DFT results

| crystal | space group | case | functional | result |
|---|---|---|---|---|
| ScNbO4 (scandium niobate) | Cmmm | - | DFT-PBE | V/N 12.1 Å³/atom |
| NiPtCu6 | Fm-3m | - | DFT-r2SCAN | lowest zone-center optical phonon frequency (negative if imaginary) 92.15 cm^-1 |
| Ca3H2I4 | I4/mmm | - | rVV10 | V/N 37.9 Å³/atom |
| Cd5S2SeTe2 | R3m | (0001) in-plane biaxial strain of -1% | DFT-PBEsol | relative change in the (0001) interplanar spacing 0.928 % |